Cu in Fm-3m, Si-Cl pair (Si on Cu's site and Cl on Cu's site), 108-site supercell, 3.75 Å apart, on lattice sites 3.57 Å apart, sharing 4 host neighbours; PBEsol on rescaled r²SCAN geometries (remark: the same calculation in r2SCAN missed its lab check on indium's pairs in Cu and Ag); binding energy of the complex (positive if association is favoured) 0.057 eV